First-principles data

GaB₃N₂P₂, 2D sheet, uniaxially strained in-plane by -2%, normal to a shortest lattice vector
functional: hybrid DFT (HSE06)
remark: doubtful: the cell may not be fully relaxed
calculated smallest direct gap: 3.143 eV

MgVI4 (space group P2/m)
functional: r2SCAN+D3(BJ)
volume: 33.2 Å³/atom